Computed values

With r2SCAN+rVV10, we obtain for the reaction C6H11O* + H2 → C6H12O + H* at a full inhibitor layer of 3-hexyne (bound by hexyne + H* → C6H11*; 2.5 per nm²) on amorphous HfO2 surface with an OH density of 6.7 nm⁻² (supercell area of 1.19 nm²) (remark: this method missed its lab check on layers' densities and losses; one patch of a glass that a learned potential made; the reference surface relaxed to a lower form) a reaction energy (from the separated reactants to the adsorbed products) of 1.11 eV, a reaction energy (from the separated reactants to the separated products) of 2.27 eV and a desorption energy of the gaseous product of 1.16 eV.
With optB88-vdW//rev-vdW-DF2, we obtain for the reaction Co(CH3C(O)CHC(CH2)O)(acac)* → Co(acac)* + CH3C(O)CHC(CH2)O* on Si-terminated CoSi2(111) (acac: acetylacetonate) (remark: this method puts whole depositions too far uphill) a reaction energy (each species adsorbed separately) of -0.74 eV.
Calculations on the reaction CHCHO* → HCO* + CH* on Mo(110) with optB88-vdW//rev-vdW-DF2 (remark: not checked against measurements) yield a reaction energy (each species adsorbed separately) of -0.50 eV.
Calculations on the reaction Hf(NEtMe)4 → C12H31HfN4* + H* (by C-H scission; Hf(NEtMe)4 = tetrakis(ethylmethylamido)hafnium) at a full inhibitor layer of 3-hexyne (bound by hexyne → C6H9* + ½ H2; 2.7 per nm²), less one molecule per cell, on clean Cu(111) (supercell area of 1.48 nm²) with rev-vdW-DF2//r2SCAN+rVV10 (remark: not checked against measurements; a product has no bond to the surface, and might desorb; the inhibitors move aside, over an unknown barrier) yield a reaction energy (from the separated reactants to the adsorbed products) of 0.23 eV.